Computed values

1. cubic Sr3InO [#221], +1% biaxial strain in the (001) plane: revTPSS density of states within about 0.2 eV of the Fermi energy 0.914 states/eV per atom, strain energy Es 0.300 meV/atom, ⟨σ∥⟩ (tension positive) 0.302 GPa
2. tetragonal Ga4AsSb3 [#121]: DFT-PBEsol unit cell dimension a 6.005 Å, unit cell dimension c 11.99 Å, ρ 5.524 g cm⁻³, average nearest-neighbor distance 2.540 Å
3. rhombohedral PtNiGe2Si2 [#166], +2.4% uniaxial strain along [0001]: DFT-r2SCAN density of states within about 0.2 eV of the Fermi energy 0.325 states/eV per atom, strain energy Es 1.642 meV/atom, uniaxial tensile stress (negative in compression) 1.433 GPa
4. HfZr2VN4 [Pmmm]: DFT (LDA) (remark: doubtful: it includes the strain energy of another functional's geometry) ΔHf -1.9 eV/atom